{"compound": "D019 GaTi3", "system": "ε_biax = -0.75% in the (0001) plane", "method": "DFT (PBEsol)", "strain along the (0001) plane normal [%]": 0.429}
{"compound": "TiNb3Se8", "space_group": "#12", "method": "DFT (PBE)", "density of electronic states g(E) within roughly 0.4 eV on either side of the Fermi level [states/eV per atom]": 0.640}